{"formula": "tetragonal Ba₄ZrAs₄", "sg": "P4₂/nmc, no. 137", "xc": "r2SCAN+rVV10", "energy of formation [eV/atom]": -1.36}
{"formula": "C20H14F4I2N2O4", "sg": "P-1", "xc": "r2SCAN+rVV10", "energy of formation [eV/atom]": -0.30}
{"formula": "Ni4SiB", "sg": "Pnma", "xc": "r2SCAN", "energy of formation [eV/atom]": -0.40}
{"formula": "trigonal Zr₂O", "sg": "P3̄m1, no. 164", "xc": "r2SCAN", "energy of formation [eV/atom]": -1.91}
{"formula": "Ca12Bi4N3Se", "sg": "Im-3m", "xc": "r2SCAN+rVV10", "energy of formation [eV/atom]": -1.25}
{"formula": "rhombohedral Ti₂Be₁₇", "sg": "R3̄m, no. 166", "xc": "r2SCAN", "energy of formation [eV/atom]": -0.21}
{"formula": "La2IrPd3As4", "sg": "P-4m2", "xc": "r2SCAN", "energy of formation [eV/atom]": -0.93}
{"formula": "orthorhombic Ca₅PtAu₂", "sg": "Pbam, no. 55", "xc": "r2SCAN", "energy of formation [eV/atom]": -0.75}
{"formula": "orthorhombic La₃AuZn₃", "sg": "Imm2, no. 44", "xc": "r2SCAN", "energy of formation [eV/atom]": -0.47}
{"formula": "BaY2Te4", "sg": "Cmcm", "xc": "r2SCAN+rVV10", "energy of formation [eV/atom]": -1.82}
{"formula": "triclinic Sr₅Ca₃Co₆Fe₂O₂₄", "sg": "P1, no. 1", "xc": "r2SCAN+U", "energy of formation [eV/atom]": -1.96}
{"formula": "tetragonal Ti₁₂NiAl₃", "sg": "P4/mmm, no. 123", "xc": "r2SCAN", "energy of formation [eV/atom]": -0.21}
{"formula": "KAgMnBr4", "sg": "P21/m", "xc": "r2SCAN+U+rVV10", "energy of formation [eV/atom]": -1.18}
{"formula": "monoclinic Pr₂NdPmN₄", "sg": "P2/m, no. 10", "xc": "r2SCAN", "energy of formation [eV/atom]": -1.56}
{"formula": "tetragonal IrPd₈", "sg": "I4/mmm, no. 139", "xc": "r2SCAN", "energy of formation [eV/atom]": 0.06}
{"formula": "tetragonal Ti₂TaRh", "sg": "P4/mmm, no. 123", "xc": "r2SCAN", "energy of formation [eV/atom]": -0.46}